According to r2SCAN+U+rVV10, WHI2 in Imm2 has a density of 5.93 g/cm^3 and a decomposition energy (negative if stable) of 182 meV/atom.